DD-PBE0 + transition-state theory with r²SCAN prefactors gives H_i in low-density a-InGaZnO4 (ρ = 5.24 g/cm³) (N = 168 atoms, sample 5) (remark: a learned potential made the glass; the activation energy is too high, to judge by measurements) a log10 D_eff [cm²/s] (T = 100 °C, E_F = CBM, trapping at q = -1) of -20.0, a log10 D_eff [cm²/s] (T = 200 °C, E_F = CBM, trapping at q = -1) of -15.9, a log10 D_eff [cm²/s] (T = 300 °C, E_F = CBM, trapping at q = -1) of -13.2 and a log10 D_eff [cm²/s] (T = 400 °C, E_F = CBM, trapping at q = -1) of -11.3.